First-principles data

When CH3OH adsorbed on the Ir(100) surface is calculated with optB88-vdW//rev-vdW-DF2 (remark: the same calculation in rev-vdW-DF2 missed its lab check), the binding energy to the surface (negative if bound) is -0.78 eV and the formation energy w.r.t. CH4(g) + H2O(g) + H2(g) is 0.37 eV.
When adsorbed HCHO on the ruthenium (0001) surface already bearing 1.9 methylcyclopentadienyl groups per square nanometer (slab cell with a surface area of 1.59 nm²) is calculated with RPBE//rev-vdW-DF2 (remark: the same calculation in rev-vdW-DF2 missed its lab check on clean surfaces), the binding energy to the surface (negative if bound) is -0.52 eV.